Relaxed structures from a DFT study of C on Si's site next to N on C's site in SiC (P63mc); 4H polytype

They can include metastable forms, forms that only their symmetry keeps from distorting, and reference structures, such as a clean host or a free molecule. Many lattices were held, and may come from another functional. Learned potentials proposed many of the starting structures, and made any amorphous part.

A supercell with the defect (48 C, 1 N and 47 Si atoms, charge -1), relaxed in r2SCAN:
96
Lattice="9.2337 5.3311 0 -9.2337 5.3311 0 0 5.3311 10.0772" pbc="T T T"
Si 4.611 2.72 0.035
Si 3.126 5.297 0.037
Si 4.663 7.928 0.008
Si -1.578 8.071 0.006
C 5.533 4.969 0.271
C 6.093 5.296 1.74
C -0.016 10.672 1.85
C -1.541 2.645 1.85
C 1.532 2.66 1.892
C -6.158 5.319 1.894
C -3.08 5.323 1.889
C -0.012 5.333 1.891
C 3.041 5.332 1.915
C -4.634 7.964 1.914
C -1.549 7.998 1.89
C 1.531 7.997 1.889
C 4.615 7.988 1.893
Si -0.01 1.772 2.509
Si -4.614 4.434 2.525
Si -1.547 4.429 2.502
Si 1.526 4.442 2.525
Si 4.6 4.43 2.453
Si -6.162 7.093 2.529
Si -3.088 7.099 2.523
Si -0.009 7.111 2.516
Si 3.07 7.1 2.523
Si 6.151 7.059 2.455
Si -1.58 9.793 2.451
Si 1.526 9.774 2.502
C -1.542 4.432 4.408
C 1.533 4.438 4.421
C -6.164 7.098 4.425
C -3.076 7.102 4.422
C -0.003 7.106 4.411
C 3.079 7.108 4.421
C 6.152 7.085 4.38
C -4.625 9.756 4.406
C -1.554 9.782 4.375
C 1.533 9.776 4.408
C 4.625 9.773 4.429
C -0.008 12.44 4.41
Si -0.003 5.328 5.037
Si 3.085 5.322 5.036
Si -7.7 7.994 5.043
Si -4.621 7.991 5.046
Si -1.542 8.005 5.025
Si 1.537 7.997 5.034
Si 4.626 7.991 5.042
Si 7.679 7.989 5.035
Si -3.093 10.65 5.025
Si -0.012 10.665 5.025
Si -3.067 5.333 5.059
Si 3.08 10.66 5.054
C 0.009 5.335 6.926
C -4.611 7.978 6.948
C -1.531 8.011 6.92
C 1.541 8 6.92
C 4.635 8.009 6.941
C -6.144 10.661 6.928
C -3.075 10.662 6.922
C 0.001 10.673 6.919
C 3.097 10.664 6.947
C -1.554 13.34 6.938
C 1.539 13.33 6.931
C 6.198 10.685 6.964
Si 1.556 6.222 7.557
Si -1.493 6.251 7.59
Si -6.146 8.879 7.564
Si -3.075 8.886 7.557
Si 0.008 8.901 7.555
Si 3.079 8.884 7.566
Si 6.155 8.935 7.625
Si 4.66 11.528 7.627
Si -4.607 11.558 7.571
Si -1.543 11.564 7.559
Si 1.549 11.554 7.571
Si -0.004 14.222 7.557
N -1.277 6.375 9.34
C 3.061 8.874 9.449
C 1.58 6.215 9.451
C -6.126 8.85 9.458
C -3.048 8.863 9.451
C 0.015 8.924 9.45
C 6.101 9.028 9.543
C 4.714 11.432 9.548
C -4.603 11.554 9.462
C -1.554 11.6 9.454
C 1.551 11.56 9.459
C -0.011 14.256 9.45
Si 0.013 5.377 10.036
Si -1.494 7.988 10.036
Si 1.546 8.001 10.072
Si -6.123 10.647 10.076
Si -3.07 10.663 10.075
Si 0.005 10.696 10.074
Si 1.543 13.333 10.074

A supercell with the defect (48 C, 1 N and 47 Si atoms, charge -1), relaxed in HSE06:
96
Lattice="9.2337 5.3311 0 -9.2337 5.3311 0 0 5.3311 10.0772" pbc="T T T"
Si 4.611 2.722 0.035
Si 3.128 5.297 0.038
Si 4.663 7.926 0.007
Si -1.58 8.073 0.005
C 5.529 4.968 0.272
C 6.09 5.295 1.734
C -0.017 10.672 1.85
C -1.542 2.645 1.85
C 1.532 2.66 1.893
C -6.158 5.318 1.895
C -3.08 5.322 1.89
C -0.013 5.332 1.891
C 3.041 5.332 1.916
C -4.634 7.963 1.914
C -1.55 7.998 1.89
C 1.53 7.998 1.89
C 4.614 7.989 1.893
Si -1.582 9.793 2.449
Si -0.011 1.773 2.51
Si -4.614 4.433 2.525
Si -1.547 4.428 2.502
Si 1.526 4.442 2.525
Si 4.6 4.43 2.452
Si -6.163 7.093 2.529
Si -3.088 7.099 2.523
Si -0.009 7.111 2.516
Si 3.07 7.1 2.523
Si 6.15 7.057 2.453
Si 1.525 9.774 2.503
C -1.542 4.432 4.408
C 1.533 4.438 4.421
C -6.164 7.098 4.425
C -3.076 7.101 4.422
C -0.003 7.106 4.411
C 3.079 7.108 4.421
C 6.152 7.084 4.379
C -4.625 9.755 4.406
C -1.555 9.783 4.373
C 1.533 9.776 4.409
C 4.625 9.773 4.429
C -0.008 12.44 4.411
Si -0.003 5.328 5.037
Si 3.085 5.322 5.035
Si -7.7 7.994 5.043
Si -4.621 7.99 5.047
Si -1.542 8.005 5.024
Si 1.537 7.996 5.034
Si 4.626 7.991 5.042
Si 7.678 7.989 5.036
Si -3.094 10.649 5.024
Si -0.012 10.665 5.025
Si -3.067 5.333 5.06
Si 3.08 10.66 5.054
C 0.01 5.335 6.926
C -1.53 8.012 6.919
C 1.541 8 6.92
C 4.636 8.009 6.942
C -6.144 10.662 6.928
C -3.075 10.663 6.922
C 0.001 10.674 6.919
C 3.098 10.664 6.948
C -1.555 13.341 6.939
C 1.54 13.33 6.931
C -4.611 7.977 6.95
C 6.199 10.686 6.964
Si 1.556 6.222 7.557
Si -1.491 6.253 7.589
Si -6.145 8.879 7.564
Si -3.075 8.886 7.558
Si 0.008 8.902 7.555
Si 3.079 8.884 7.566
Si 6.154 8.936 7.628
Si 4.66 11.527 7.63
Si -4.607 11.558 7.571
Si -1.543 11.564 7.559
Si 1.549 11.554 7.571
Si -0.003 14.222 7.557
N -1.272 6.378 9.337
C 0.016 8.926 9.45
C 3.06 8.874 9.448
C 1.582 6.215 9.451
C -6.125 8.849 9.458
C -3.048 8.863 9.451
C 6.098 9.034 9.547
C -4.603 11.554 9.462
C -1.555 11.602 9.454
C 1.552 11.56 9.46
C -0.011 14.257 9.451
C 4.718 11.427 9.552
Si 0.014 5.379 10.034
Si -1.492 7.988 10.035
Si 1.546 8.001 10.071
Si -6.122 10.647 10.076
Si -3.07 10.663 10.075
Si 0.005 10.698 10.073
Si 1.543 13.332 10.073

A supercell with the defect (48 C, 1 N and 47 Si atoms, charge -1), relaxed in PBEsol:
96
Lattice="9.2337 5.3311 0 -9.2337 5.3311 0 0 5.3311 10.0772" pbc="T T T"
Si 4.611 2.708 0.032
Si -6.123 5.311 0
Si -3.067 5.33 0
Si 3.114 5.305 0.034
Si 4.664 7.924 0.008
Si -1.582 8.075 0.006
C 5.579 4.994 0.25
C 6.085 5.292 1.715
C -0.016 10.67 1.849
C -1.543 2.647 1.851
C 1.53 2.658 1.893
C -6.157 5.319 1.895
C -3.081 5.324 1.89
C -0.012 5.334 1.892
C 3.043 5.329 1.913
C -4.635 7.969 1.912
C -1.55 7.999 1.891
C 1.531 7.997 1.89
C 4.615 7.988 1.894
Si -1.583 9.798 2.449
Si -0.014 1.77 2.51
Si -4.613 4.433 2.525
Si -1.548 4.428 2.5
Si 1.524 4.441 2.524
Si 4.598 4.431 2.469
Si -6.163 7.093 2.528
Si -3.088 7.099 2.523
Si -0.009 7.112 2.517
Si 3.071 7.099 2.522
Si 6.153 7.053 2.454
Si 1.525 9.774 2.501
C -1.543 4.431 4.406
C 1.533 4.438 4.42
C -6.164 7.097 4.424
C -3.077 7.101 4.422
C -0.003 7.106 4.411
C 3.08 7.107 4.421
C 6.151 7.081 4.377
C -4.624 9.754 4.407
C -1.556 9.783 4.371
C 1.533 9.776 4.407
C 4.625 9.772 4.429
C -0.009 12.44 4.41
Si -0.004 5.328 5.036
Si 3.083 5.322 5.036
Si -7.701 7.994 5.042
Si -4.622 7.987 5.048
Si -1.543 8.005 5.024
Si 1.537 7.996 5.033
Si 4.627 7.99 5.043
Si 7.677 7.988 5.034
Si -3.092 10.65 5.027
Si -0.013 10.664 5.024
Si -3.067 5.333 5.059
Si 3.08 10.659 5.054
C 0.008 5.334 6.926
C -1.532 8.011 6.92
C 1.541 8 6.92
C 4.637 8.009 6.944
C -6.144 10.661 6.928
C -3.076 10.662 6.922
C 0 10.673 6.918
C 3.098 10.665 6.95
C -1.558 13.34 6.938
C 1.538 13.33 6.93
C -4.613 7.975 6.95
C 6.198 10.685 6.963
Si 1.555 6.222 7.557
Si -1.494 6.252 7.589
Si -6.147 8.879 7.564
Si -3.077 8.885 7.559
Si 0.008 8.901 7.556
Si 3.079 8.884 7.567
Si 6.155 8.935 7.63
Si 4.66 11.528 7.632
Si -4.608 11.557 7.57
Si -1.544 11.564 7.559
Si 1.547 11.554 7.569
Si -0.005 14.221 7.557
N -1.284 6.371 9.344
C 0.016 8.926 9.45
C 1.583 6.215 9.451
C -6.124 8.845 9.457
C -3.049 8.863 9.452
C 3.065 8.877 9.453
C -4.602 11.553 9.462
C -1.556 11.606 9.455
C 1.551 11.562 9.458
C -0.011 14.256 9.451
C 6.097 9.051 9.554
C 4.732 11.416 9.561
Si 0.015 5.376 10.037
Si -1.494 7.991 10.038
Si 1.546 8.001 10.073
Si 0.002 10.698 10.075
Si 1.542 13.336 10.075

A supercell with the defect (48 C, 1 N and 47 Si atoms, charge -1), relaxed in RPBE:
96
Lattice="9.2337 5.3311 0 -9.2337 5.3311 0 0 5.3311 10.0772" pbc="T T T"
Si 4.612 2.714 0.033
Si -6.122 5.313 -0.001
Si 3.12 5.302 0.035
Si 4.663 7.926 0.007
Si -1.58 8.073 0.005
C 5.559 4.983 0.259
C 6.091 5.296 1.725
C -1.543 2.646 1.851
C 1.531 2.659 1.893
C -6.157 5.318 1.895
C -3.08 5.324 1.89
C -0.012 5.333 1.891
C 3.042 5.331 1.915
C -4.634 7.966 1.913
C -1.55 7.999 1.891
C 1.531 7.997 1.89
C 4.615 7.988 1.894
C -0.016 10.67 1.85
Si -0.013 1.771 2.51
Si -4.614 4.434 2.525
Si -1.548 4.428 2.501
Si 1.525 4.441 2.525
Si 4.599 4.431 2.461
Si -6.163 7.093 2.529
Si -3.088 7.099 2.523
Si -0.009 7.111 2.517
Si 3.071 7.1 2.522
Si 6.153 7.055 2.456
Si -1.582 9.797 2.451
Si 1.525 9.774 2.502
C -1.542 4.431 4.406
C 1.533 4.438 4.42
C -6.164 7.098 4.425
C -3.077 7.101 4.422
C -0.003 7.106 4.411
C 3.08 7.108 4.421
C 6.152 7.083 4.378
C -4.624 9.755 4.405
C -1.555 9.783 4.372
C 1.533 9.776 4.408
C 4.625 9.773 4.429
C -0.009 12.44 4.41
Si -0.004 5.328 5.037
Si 3.084 5.322 5.035
Si -7.701 7.994 5.043
Si -4.621 7.989 5.047
Si -1.542 8.005 5.024
Si 1.537 7.997 5.033
Si 4.627 7.991 5.042
Si 7.678 7.989 5.035
Si -3.093 10.65 5.026
Si -0.013 10.664 5.024
Si -3.067 5.333 5.059
Si 3.08 10.66 5.054
C 0.009 5.334 6.926
C -4.612 7.976 6.95
C -1.531 8.011 6.92
C 1.541 8 6.92
C 4.637 8.009 6.943
C -6.144 10.661 6.928
C -3.075 10.662 6.922
C 0.001 10.673 6.919
C 3.098 10.665 6.949
C -1.557 13.34 6.938
C 1.539 13.33 6.931
C 6.198 10.685 6.963
Si 1.555 6.222 7.557
Si -1.495 6.251 7.589
Si -6.146 8.879 7.564
Si -3.076 8.885 7.559
Si 0.008 8.901 7.556
Si 3.079 8.884 7.566
Si 6.155 8.934 7.628
Si 4.66 11.528 7.63
Si -4.608 11.558 7.571
Si -1.543 11.564 7.559
Si 1.548 11.554 7.57
Si -0.004 14.221 7.558
N -1.293 6.366 9.347
C 0.015 8.925 9.45
C 3.062 8.876 9.45
C 1.582 6.215 9.451
C -6.124 8.847 9.457
C -3.049 8.864 9.452
C 6.102 9.043 9.547
C -4.602 11.555 9.462
C -1.555 11.604 9.455
C 1.553 11.56 9.459
C -0.011 14.255 9.451
C 4.727 11.424 9.554
Si 0.015 5.375 10.037
Si -1.495 7.991 10.038
Si 1.545 8.001 10.072
Si -3.068 10.662 10.076
Si 0.003 10.698 10.074
Si 1.543 13.334 10.074
